AlNb₂N₃ in P6₃/mmc, (101̄2) surface / r²SCAN / work function Φ: 4.81 eV
Cu₅NiAl₆Se₁₀S₂ in Pmm2 / r²SCAN (remark: the magnetic order is undecided) / net magnetic moment μ: 0.04 Bohr magnetons per atom
Co2Sb2Se5 in P2/m / r2SCAN+rVV10 / formation energy: -0.28 eV/atom
BaHfWO6 in Cmmm / r²SCAN / calculated smallest direct band-gap energy E_g,dir: 2.73 eV
Ta₂PtSn₃ in Cmcm / r²SCAN / atomic volume: 21.3 A^3/atom
YNbO3 in I4/mmm / r²SCAN / formation energy: -3.05 eV/atom
LaFe₄Al₈ in P1 / r²SCAN / shear modulus of elasticity: 76 GPa / tensile modulus: 184 GPa
ScNi2Pd4 in Cmmm, (010) surface / GGA-PBEsol / surface energy σ: 2.02 J/m²
Mo₃Fe₃CH₂ in Fd3̄m / r²SCAN / largest atom-resolved magnetic moment: 2.65 μ_B / μ_0M_s: 0.98 T / absolute spin polarisation at the Fermi level: 34 % / min(E_non-FM) − E_FM: 39 meV per magnetic atom
KCuS in Pnma / HSE / calculated smallest direct band-gap energy E_g,dir: 2.98 eV
Cu₅MoO₄ in P4/mmm / r²SCAN / atomic volume: 12.7 A^3/atom
dolomite-type barium titanium borate / HSE / HSE06 bulk modulus: 106 GPa / shear modulus (HSE06): 47 GPa / E (HSE06): 122 GPa
Co2B6O9ClF2(NO3) in R3 / r2SCAN+U+rVV10 (remark: the magnetic order is undecided) / largest atom-resolved magnetic moment: 2.65 μ_B / μ_0M_s: 0.28 T / min(E_non-FM) − E_FM: 0.0 meV per magnetic atom
BeAl2Ge2As4 in P-4 / r2SCAN+rVV10 / net magnetic moment μ: 0.00 Bohr magnetons per atom
Sr₃VO₅ in Imma / r2SCAN+U / atomic volume: 16.9 A^3/atom
LiLa₃HfTiO₉ in P1 / HSE / calculated bandgap energy: 5.21 eV
Ca₃RuCu₂ in Cmcm / PET-MAD, harmonic, on a structure that the potential relaxed and DFT didn't / MLIP-predicted lowest ω_opt(Γ) (< 0 if imaginary): 64 cm^-1 / highest Γ-point phonon frequency without LO-TO splitting (machine-learning potential): 285 cm^-1 / MLIP-predicted frequency of the softest cell-doubling mode (negative for an unstable mode): 37 cm^-1 / largest imaginary phonon frequency from a machine-learning potential (given as negative, 0 if none): 0 cm^-1 / MLIP maximum phonon frequency: 286 cm^-1 / average vibrational frequency calculated with a machine-learned force field: 143 cm^-1
BiSb₂S₅ in P1̄ / r2SCAN+rVV10 / calculated smallest direct band-gap energy E_g,dir: 1.56 eV
Bi2InOsO7 in Amm2 / r²SCAN / formation energy: -1.34 eV/atom
TaRu7 in P-6m2 / r²SCAN / shear modulus of elasticity: 162 GPa / tensile modulus: 415 GPa
Cu₃ScO₃ in Pnna / r²SCAN / atomic volume: 12.0 A^3/atom
Ba₂NiCoN₂ in C2/m / r²SCAN / mass per unit volume: 5.53 g/cc / signed distance to the hull of all other phases (positive above): 33 meV/atom / cohesive energy per atom: 4.38 eV/atom / electronic density of states at the Fermi level N(E_F): 0.36 per eV per atom
Mn2VS4 in Imma / r²SCAN (remark: the magnetic order is undecided) / largest atom-resolved magnetic moment: 4.08 μ_B / μ_0M_s: 0.53 T / absolute spin polarisation at the Fermi level: 100 % / min(E_non-FM) − E_FM: -3 meV per magnetic atom
Ba6Hf3TaMoTcO18 in P4mm / r²SCAN / formation energy: -3.23 eV/atom